We ran r²SCAN+rVV10 on rev-vdW-DF2 geometries on an ordered monolayer of the silanetriol C12H28O3Si (O-H* + R-Si(OH)3 → O-Si(OH)2R* + H2O, R = dodecyl) on hydroxylated m-ZrO2(-111), 4.5 bridging OH groups per nm² (areal density 4.51 nm⁻², 2-molecule supercell) (remark: not checked against measurements; the silanes aren't cross-linked; includes a rearrangement of the surface) and found that its average reaction energy per adsorbate (uncoated surface and gas as reference, negative = favourable) is -2.02 eV.
When an ordered monolayer of the thiol C4H10S (R-SH → RS* + H*, R = butyl, H* on a surface anion) on bare GaN(10-10) (4.06 molecules per nm², 2 per cell) is calculated with BEEF-vdW on rev-vdW-DF2 geometries (remark: not checked against measurements), the average reaction energy per adsorbate (uncoated surface and gas as reference, negative = favourable) is -2.67 eV.